{"formula": "Ti atom at the Mo/Ta coincidence interface with Mo(110) ∥ bcc Ta(110)", "case": "substituting on the most open Mo site, one solute atom per 0.63 nm², matched at 9:8 surface cells, rotated by 19.5°, Ta strained by 1.1% and 1.1%", "xc": "DFT-r2SCAN", "remark": "not checked against measurements; an idealized interface, with no sites tried inside the Ta; an atom of the conductor has entered the other material", "segregation energy ΔE_seg from a bulk Mo substitutional site (negative if bound) [eV]": 0.87}
{"formula": "the reaction SiCl2N(CH3)2* → N(CH3)2* + SiCl2* on Si-terminated ZrSi2(021) (axes c < a < b)", "xc": "r2SCAN+rVV10//rev-vdW-DF2", "remark": "not checked against measurements", "ΔrE for separately adsorbed species [eV]": -0.58}
{"formula": "amorphous InGaZnO4 of low density (4.75 g/cm³)", "case": "Zn atom (bonded to 4 O; 3.99 Å from the defect) at interstitial H (charge +1; as a hydroxyl; nearest metals Ga at 2.6 Å, In at 2.8 Å, Ga at 2.9 Å, Zn at 3.0 Å and Zn at 3.4 Å)", "xc": "DFT-r2SCAN", "remark": "not checked against measurements; a learned potential made the glass; without the cell's charged background, about 0.2 eV higher per unit of positive charge; with the core hole its sign may differ", "initial-state contribution to the Zn 1s binding energy shift from the average over Zn atoms in the defect-free film [eV]": 0.15, "ΔEB(Zn 1s, initial state) with respect to the same site in the defect-free cell [eV]": 0.04}
{"formula": "HfO2 (amorphous, 6.7 surface OH per nm²)", "case": "surface Hf atom (bonded to 6 O, and to O of the adsorbate; 3.0 Å below the adsorbate-free surface's top heavy atom) beside the adsorbed product of the step O-H* + MoO2Cl2 → O-MoO2Cl* + HCl, adsorbate coverage of 0.84 per nm²", "xc": "r2SCAN ΔSCF on r2SCAN+rVV10 geometries", "remark": "its lab check passed, but had no case like this; one small patch, and a learned potential made the glass; the product may have lower forms; less sure for a transition metal in a compound", "Hf 4f7/2 binding energy shift relative to the substrate peak [eV]": 0.49, "initial-state contribution to the substrate-referenced hafnium 4f7/2 binding-energy shift [eV]": 0.43, "core-hole screening contribution to the Hf 4f7/2 BE shift relative to the substrate signal [eV]": 0.06}
{"formula": "first TS of Si-N bond scission by HF in aqueous solution (Si(NHSiH3)2(NH2)-NHSiH3 cluster model of silicon nitride)", "case": "3 further explicit waters, etchant at 1 mol/L, associative path; at this point: Si-F forms", "xc": "B3LYP-D4/C-PCM", "distance between the central Si and the leaving N [Å]": 1.707, "magnitude of the imaginary wavenumber [1/cm]": 95, "Si···F distance for the bond being formed [Å]": 2.316, "attack angle relative to the bond to the leaving group [deg]": 78}
{"formula": "P42/nmc tetragonal Hf0.5Zr0.5O2 containing 25% germanium on the metal sites", "case": "fully relaxed Hf12Zr12Ge8O64 supercell, one special quasi-random structure", "xc": "HSE06 on r2SCAN+rVV10 geometries", "remark": "the same calculation in r2SCAN+rVV10 missed its lab check; the monoclinic phase is strongly distorted; the tetragonal cell is distorted, and is tetragonal only on average", "total energy difference with respect to the monoclinic polymorph [meV per formula unit]": 6.0}
{"formula": "polar Pca2₁ phase of Hf0.5Zr0.5O2 with 3.12 cat.% In and 3.12 cat.% Ta", "case": "fully relaxed Hf15Zr15InTaO64 supercell, one special quasi-random structure", "xc": "DFT (LDA)", "remark": "not checked against measurements", "BH [GPa]": 228, "modulus of rigidity (Hill average) [GPa]": 113}
{"formula": "L10 PtCd", "case": "r2SCAN-optimized geometry", "xc": "DFT-PBEsol", "ballistic-limit conductance per cross-sectional area, current crossing the (001) plane [×10¹⁵ S/m²]": 0.777, "ballistic-limit conductance per cross-sectional area, current crossing the (100) plane [×10¹⁵ S/m²]": 0.653, "ballistic-limit conductance per cross-sectional area, current crossing the (110) plane [×10¹⁵ S/m²]": 0.595, "ballistic-limit conductance per cross-sectional area, current crossing the (101) plane [×10¹⁵ S/m²]": 0.668, "ballistic-limit conductance per cross-sectional area, current crossing the (111) plane [×10¹⁵ S/m²]": 0.639}
{"formula": "cyclic fragment cyclo[CH2CH2CH2CHCH] on the Si-terminated PtSi(011) slab (cell axes b < a < c)", "xc": "detailed balance with unit sticking on RPBE//rev-vdW-DF2", "remark": "the same calculation in rev-vdW-DF2 missed its lab check on binding energies", "log10 k_des(200 °C) in s⁻¹": 9.1, "log10 k_des(300 °C) in s⁻¹": 10.7, "log10 k_des(400 °C) in s⁻¹": 11.7}
{"formula": "bare Ru(0001) slab", "case": "full inhibitor layer of isopropanol (bound by iPrOH → C3H7O* + ½ H2), 1.57 nm² supercell, coverage of 3.8 molecules/nm²", "xc": "optB88-vdW//r2SCAN+rVV10", "remark": "r2SCAN+rVV10 missed its lab check on layers' densities and losses", "average energy change of the reaction per molecule [eV]": -1.06, "ΔEr of re-attaching the weakest-held molecule [eV]": -0.88}
{"formula": "amorphous oxide with a metal composition of In:Ga:Zn = 4:2:3", "case": "In atom (neighbours O at 2.06, 2.07, 2.23 and 2.26 Å; nearest metal In at 2.89 Å; 2.14 Å from the defect) with the most spin in its sphere at an O vacancy (charge +1; the missing O was bonded to 3 In; nearest metals In at 2.1 Å, In at 2.1 Å, In at 2.5 Å, Zn at 2.9 Å and In at 3.3 Å)", "xc": "HSE06 on r2SCAN geometries", "remark": "not checked against measurements; a learned potential made the glass; it may ionize in a larger cell; this method's Ga and In couplings were 30 to 70% too small in two measured radicals; the isotropic part lacks core polarization; this form is never the stable one in HSE06", "isotropic hyperfine constant A_iso of ¹¹⁵In [MHz]": 2040, "A_min(¹¹⁵In) (hyperfine principal value of smallest magnitude) [MHz]": 1999, "¹¹⁵In hyperfine coupling tensor principal component (intermediate in magnitude) [MHz]": 2004, "¹¹⁵In hyperfine interaction along the principal axis of strongest coupling [MHz]": 2119}
{"formula": "an O vacancy in amorphous In-Ga oxide (In:Ga = 1:1)", "case": "mean over samples", "xc": "HSE06 + transition-state theory with r2SCAN prefactors", "remark": "a learned potential made the glass; not checked against measurements", "log₁₀(D / cm² s⁻¹) in charge state +2 at 100 °C": -20.4, "log₁₀(D / cm² s⁻¹) in charge state +2 at 200 °C": -16.4, "log₁₀(D / cm² s⁻¹) in charge state +2 at 300 °C": -13.8, "log₁₀(D / cm² s⁻¹) in charge state +2 at 400 °C": -12.0}